{"compound": "chalcopyrite zinc tin arsenide", "method": "r2SCAN+rVV10 with the gap of HSE06, with independent particles", "film k at 193 nm": 2.56, "real part of the film's complex refractive index at 193 nm": 1.42, "film thickness required to reach an optical density of 3 at 193 nm [nm]": 42}
{"compound": "tsumoite (bismuth monotelluride)", "method": "r2SCAN+rVV10, with independent particles", "film k at 193 nm": 1.09, "real part of the film's complex refractive index at 193 nm": 1.28}
{"compound": "GdMnO3", "space_group": "Pnma", "method": "r2SCAN with the gap of HSE06, with independent particles", "film k at 193 nm": 0.95, "real part of the film's complex refractive index at 193 nm": 2.47}
{"compound": "orthorhombic Cs3OsO4", "space_group": "Pnma, orthorhombic", "method": "r2SCAN with the gap of HSE06, with independent particles", "film k at 193 nm": 1.20, "real part of the film's complex refractive index at 193 nm": 1.80, "film thickness required to reach an optical density of 3 at 193 nm [nm]": 89}
{"compound": "MgCd2ZnTe4", "space_group": "I-42m", "method": "r2SCAN with the gap of HSE06, with independent particles", "film k at 193 nm": 2.11, "real part of the film's complex refractive index at 193 nm": 2.05}
{"compound": "monoclinic Y6N5", "space_group": "C2/m, monoclinic", "method": "r2SCAN, with independent particles", "film k at 193 nm": 1.13, "real part of the film's complex refractive index at 193 nm": 2.30, "film thickness required to reach an optical density of 3 at 193 nm [nm]": 92}
{"compound": "MoRu7", "space_group": "P-6m2", "method": "r2SCAN, with independent particles", "film k at 193 nm": 2.84, "real part of the film's complex refractive index at 193 nm": 0.78, "film thickness required to reach an optical density of 3 at 193 nm [nm]": 39}
{"compound": "rocksalt yttrium antimonide", "space_group": "Fm-3m, cubic", "method": "r2SCAN+rVV10, with independent particles", "film k at 193 nm": 1.79, "real part of the film's complex refractive index at 193 nm": 1.66}
{"compound": "fcc titanium", "method": "r2SCAN, with independent particles", "film k at 193 nm": 1.40, "real part of the film's complex refractive index at 193 nm": 0.92, "film thickness required to reach an optical density of 3 at 193 nm [nm]": 81}
{"compound": "cubic Sc3MgAg4", "space_group": "Im-3m, cubic", "method": "r2SCAN, with independent particles", "film k at 193 nm": 2.19, "real part of the film's complex refractive index at 193 nm": 1.46, "film thickness required to reach an optical density of 3 at 193 nm [nm]": 50}
{"compound": "cubic MgSi2", "space_group": "P4332, cubic", "method": "r2SCAN, with independent particles", "film k at 193 nm": 2.46, "real part of the film's complex refractive index at 193 nm": 0.65}
{"compound": "monoclinic Ba2Zn3Si", "space_group": "Cm, monoclinic", "method": "r2SCAN, with independent particles", "film k at 193 nm": 1.68, "real part of the film's complex refractive index at 193 nm": 0.77}
{"compound": "Na2Ga7Ge", "space_group": "P-4m2", "method": "r2SCAN, with independent particles", "film k at 193 nm": 2.18, "real part of the film's complex refractive index at 193 nm": 0.42}
{"compound": "monoclinic Ba3Ti3O8", "space_group": "C2/m, monoclinic", "method": "r2SCAN, with independent particles", "film k at 193 nm": 0.80, "real part of the film's complex refractive index at 193 nm": 1.90}
{"compound": "monoclinic Nd5Mg2", "space_group": "C2/c, monoclinic", "method": "r2SCAN, with independent particles", "film k at 193 nm": 1.75, "real part of the film's complex refractive index at 193 nm": 0.80}
{"compound": "tetragonal CdSnSb2", "space_group": "I-42d, tetragonal", "method": "r2SCAN+rVV10, with independent particles", "film k at 193 nm": 2.06, "real part of the film's complex refractive index at 193 nm": 0.84, "film thickness required to reach an optical density of 3 at 193 nm [nm]": 55}
{"compound": "rammelsbergite (NiAs2)", "space_group": "Pnnm", "method": "r2SCAN, with independent particles", "film k at 193 nm": 1.96, "real part of the film's complex refractive index at 193 nm": 1.32, "film thickness required to reach an optical density of 3 at 193 nm [nm]": 56}
{"compound": "monoclinic MgAg4In", "space_group": "C2/m, monoclinic", "method": "r2SCAN, with independent particles", "film k at 193 nm": 1.24, "real part of the film's complex refractive index at 193 nm": 0.94, "film thickness required to reach an optical density of 3 at 193 nm [nm]": 91}
{"compound": "tetragonal CsZnBi", "space_group": "P4/nmm, tetragonal", "method": "r2SCAN+rVV10, with independent particles", "film k at 193 nm": 1.58, "real part of the film's complex refractive index at 193 nm": 0.75}
{"compound": "Na5Gd4Si4O16F", "space_group": "I-4", "method": "r2SCAN with the gap of HSE06, with independent particles", "film k at 193 nm": 0.02, "real part of the film's complex refractive index at 193 nm": 2.00}
{"compound": "orthorhombic chromium phosphide (CrP)", "space_group": "Pnma, orthorhombic", "method": "r2SCAN, with independent particles", "film k at 193 nm": 2.42, "real part of the film's complex refractive index at 193 nm": 1.82}
{"compound": "tetragonal CaNiSn3", "space_group": "I4mm, tetragonal", "method": "r2SCAN, with independent particles", "film k at 193 nm": 2.10, "real part of the film's complex refractive index at 193 nm": 0.84, "film thickness required to reach an optical density of 3 at 193 nm [nm]": 54}
{"compound": "In4PbBi3", "space_group": "I4/mcm", "method": "r2SCAN+rVV10, with independent particles", "film k at 193 nm": 1.89, "real part of the film's complex refractive index at 193 nm": 0.38}
{"compound": "PbBi2Te4", "space_group": "R-3m", "method": "r2SCAN with the gap of HSE06, with independent particles", "film k at 193 nm": 1.15, "real part of the film's complex refractive index at 193 nm": 1.24}
{"compound": "Sc3SbTe3", "space_group": "I4132", "method": "r2SCAN+rVV10, with independent particles", "film k at 193 nm": 1.61, "real part of the film's complex refractive index at 193 nm": 1.63}
{"compound": "Sr5Bi3", "space_group": "P63/mcm", "method": "r2SCAN+rVV10, with independent particles", "film k at 193 nm": 1.59, "real part of the film's complex refractive index at 193 nm": 0.97, "film thickness required to reach an optical density of 3 at 193 nm [nm]": 71}
{"compound": "tetragonal SrAg2Au4", "space_group": "I4/mmm, tetragonal", "method": "r2SCAN, with independent particles", "film k at 193 nm": 1.30, "real part of the film's complex refractive index at 193 nm": 1.24}
{"compound": "monoclinic RbAgHfTe3", "space_group": "P21/m, monoclinic", "method": "r2SCAN with the gap of HSE06, with independent particles", "film k at 193 nm": 1.81, "real part of the film's complex refractive index at 193 nm": 1.90}
{"compound": "orthorhombic Sc3InO2", "space_group": "Pmmn, orthorhombic", "method": "r2SCAN, with independent particles", "film k at 193 nm": 1.24, "real part of the film's complex refractive index at 193 nm": 1.21}
{"compound": "orthorhombic Sc5WRu6", "space_group": "Cmmm, orthorhombic", "method": "r2SCAN, with independent particles", "film k at 193 nm": 2.88, "real part of the film's complex refractive index at 193 nm": 1.09, "film thickness required to reach an optical density of 3 at 193 nm [nm]": 38}
{"compound": "monoclinic Bi3Se4Br", "space_group": "C2/m, monoclinic", "method": "r2SCAN+rVV10 with the gap of HSE06, with independent particles", "film k at 193 nm": 2.00, "real part of the film's complex refractive index at 193 nm": 0.88}
{"compound": "rhombohedral GdCuO2", "space_group": "R-3m, rhombohedral", "method": "r2SCAN+U with the gap of HSE06, with independent particles", "film k at 193 nm": 0.87, "real part of the film's complex refractive index at 193 nm": 1.90}